Simulation summary

crystal  symmetry  functional  dE_g/dP (HSE06) [meV per GPa]  HSE06 band gap volume deformation potential [eV]
LiSrN  P42/mmc, tetragonal  HSE06, on r2SCAN's cells  16.2  -0.94